Simulation summary

Within DFT-HSE06, ordered Si0.5Ge0.5 (space group P2_1/m) (+2% biaxial strain parallel to (001), zero out-of-plane strain) is found to have a calculated minimum vertical band gap of 1.245 eV. Cr3WO12 (space group Pm) was studied in r2SCAN+rVV10, where its average electron effective mass equals 1.87 m₀.